Simulation summary

| Formula | Symmetry | Case | measured | Theory | Remark | Formation enthalpy [eV atom⁻¹] |
|---|---|---|---|---|---|---|
| Nb3IrPdIn3 | P-6 | - | - | SevenNet-l3i5 (machine-learned potential) | - | -0.21 |
| CoCr$_2$Ge | P4/mmm | - | - | optPBE-vdW | - | 0.05 |
| Hf$_3$Si$_5$C$_8$ | P3m1 | - | - | PET-OMAD-S (machine-learned potential) | - | -0.04 |
| VRbBr$_3$ | P6$_3$/mmc | - | - | r²SCAN | - | -1.70 |
| In3AlP2Sb2 | P3m1 | - | - | PET-OMAD-S (machine-learned potential) | - | -0.12 |
| AuAg2SnBi | P3m1 | - | - | HSE | doubtful: it includes the strain energy of another functional's geometry | 0.18 |
| Ti$_2$SnTe$_3$Se$_3$ | P3m1 | - | - | rev-vdW-DF2 | - | -0.66 |
| MnCd$_3$S$_3$Se | Amm2 | - | - | r²SCAN | - | -0.84 |
| CdSiO$_3$ (cadmium metasilicate) | R$\bar{3}$c | - | CdSiO3 (monoclinic, P21/c): formation enthalpy = -1189 kJ/mol (298 K) | BLYP+D3(BJ) | - | -2.06 |
| Pd$_8$WNb | P4/m | - | - | WC | doubtful: it includes the strain energy of another functional's geometry | -0.25 |
| Li2SnF6 | R3 | - | - | PET-MAD-S 1.6 (machine-learned potential) | - | -2.96 |
| Al$_6$Co$_5$Pt | Cmmm | - | - | BEEF-vdW | - | -0.64 |
| As$_2$Te$_5$ | C2/m | - | - | TM | doubtful: it includes the strain energy of another functional's geometry | 0.05 |
| AgCoBa$_2$N | P4/mmm | - | - | r²SCAN | doubtful | -0.38 |
| WSn4C5 | P3m1 | - | - | BEEF-vdW | - | 0.83 |
| Pt$_2$La$_3$CaSi$_2$ | P1 | - | - | r²SCAN | - | -0.97 |
| Pt$_2$SnZrSe$_8$ | C2/m | - | - | PET-OMat-S (machine-learned potential) | doubtful: it includes the strain energy of another functional's geometry | -0.60 |
| MnCo3 | P63/mmc | - | - | PET-OMat-S (machine-learned potential) | doubtful: it relaxed to a cell whose proportions differ from the given one's by over 8% | 0.02 |
| ordered In$_{2.5}$Al$_{0.5}$P$_2$Bi | P3m1 | - | - | HSE | doubtful: it includes the strain energy of another functional's geometry | -0.19 |
| Rb3TaSeTe3 | Cmc21 | Cm order with 40% unlike pairs | - | PET-OMat-S (machine-learned potential) | - | -0.89 |
| AlFe$_2$Cr | F$\bar{4}$3m | - | - | GGA-PBEsol | doubtful | -0.06 |
| Ga5N2PAs2 | Imm2 | - | - | SCAN+rVV10 | doubtful: it includes the strain energy of another functional's geometry | -0.27 |
| SnTe3 | Cmcm | - | - | SevenNet-0 (machine-learned potential) | doubtful: it includes the strain energy of another functional's geometry | -0.14 |
| Bi$_3$Ga$_2$AlCd$_3$Te$_3$ | Cc | - | - | PET-MAD-S 1.6 (machine-learned potential) | - | -0.29 |